First-principles data

formula & space group & case & method & remark & surface energy σ [J/m2] \\
\hline
YbNi2Ge2 & I4/mmm & (100) surface, 6.0 Å film & rev-vdW-DF2 & doubtful: it includes the strain energy of another functional's geometry & 1.45 \\
Au4Ti(101) slab & I4/m & film thickness 10.1 Å & PET-OMat-S (machine-learned potential) & - & 1.35 \\
Al2CuAu7(100) slab & I4/mmm & film thickness 8.3 Å & SG4 & doubtful: it includes the strain energy of another functional's geometry & 1.06 \\
Lu2O2Se & P63/mmc & (11-20) surface, 3.7 Å film & hybrid DFT (HSE06) & - & 0.91 \\
aluminum antimonide(010) slab & Cm & film thickness 8.0 Å & WC & doubtful: it includes the strain energy of another functional's geometry & 0.29 \\
In3Sc2La(101) slab & P4/mmm & film thickness 10.3 Å & MACE-MPA-0 (machine-learned potential) & - & 1.01 \\
Cr2MoVN4 & P-6m2 & (11-20) surface, 6.9 Å film & DFT (r2SCAN) & doubtful & 2.24 \\
Au3AgCu2 & P4/mmm & (101) surface, 10.9 Å film & r2SCAN+SOC & doubtful: it includes the strain energy of another functional's geometry & 1.24 \\
Ba2TaO4 & I4/mmm & (001) surface, 6.6 Å film & HISS & doubtful: it includes the strain energy of another functional's geometry & 0.27 \\
IrMnSrP2(100) slab & I-4m2 & film thickness 7.9 Å & mBEEF & doubtful: it includes the strain energy of another functional's geometry & 0.84 \\
La2MgP2(101) slab & P4/mbm & film thickness 10.6 Å & r2SCAN+SOC & doubtful: it includes the strain energy of another functional's geometry & 1.43 \\
Sc2SbTe(11-20) slab & P63/mmc & film thickness 8.2 Å & PET-OMat-S (machine-learned potential) & - & 0.80 \\
HgCs2Br(001) slab & Cmcm & film thickness 10.3 Å & r2SCAN+SOC & doubtful: it includes the strain energy of another functional's geometry & 0.18 \\
SnCuAg2Se4(100) slab & I-4 & film thickness 8.8 Å & r2SCAN+D3(BJ) & doubtful: it includes the strain energy of another functional's geometry & 0.67 \\
Sn4Pt2Mn(0001) slab & R-3m & film thickness 9.1 Å & hybrid DFT (HSE06) & doubtful: it includes the strain energy of another functional's geometry & 0.64 \\
Ta3Nb8 & C2/m & (001) surface, 12.4 Å film & hybrid DFT (HSE06) & doubtful: it includes the strain energy of another functional's geometry & 2.69 \\
Ru4WTi3(11-20) slab & R-3m & film thickness 4.3 Å & HSE12s & doubtful: it includes the strain energy of another functional's geometry & 2.59 \\
Fe3Co2 & I4/mmm & (001) surface, 21.1 Å film & BEEF-vdW & doubtful: it includes the strain energy of another functional's geometry & 2.58 \\
HfSc2Mg(10-10) slab & R-3m & film thickness 4.6 Å & r2SCAN+SOC & doubtful: it includes the strain energy of another functional's geometry & 1.43 \\
Sn2Lu(001) slab & Cmcm & film thickness 6.4 Å & DFT (r2SCAN) & - & 1.04 \\
ZrScTe(100) slab & P4/nmm & film thickness 12.2 Å & PET-OMat-S (machine-learned potential) & - & 0.96 \\
Mn2ZrP2(100) slab & I4/mmm & film thickness 7.6 Å & DFT (r2SCAN) & doubtful: it includes the strain energy of another functional's geometry & 2.62 \\
V4InC2Sb & P-6m2 & (11-20) surface, 4.6 Å film & DFT (PBEsol) & - & 2.19 \\
B2NP & P-4m2 & (100) surface, 10.1 Å film & DFT-LDA & doubtful: it includes the strain energy of another functional's geometry & 1.50 \\